Simulation summary

[HSE06 on r2SCAN+rVV10 geometries] planar-constrained hexagonal h-ZnO with 25% of the cations replaced by Cd, +1% biaxial strain relative to the wurtzite phase's (0001) plane, one Zn36Cd12O48 SQS cell (remark: not checked against measurements): valence band maximum relative to that of the wurtzite film, aligned at the anions = 0.06 eV, CBM relative to the wurtzite film's CBM (anion-aligned) = 0.35 eV